Calculations on Al$_{3}$AsGaPSb$_{2}$ [Amm2] with DFT (LDA) yield an energy of mixing from Ga4PAsSb2 and Al4PAsSb2 in the Amm2 structure of 7.754 meV/atom.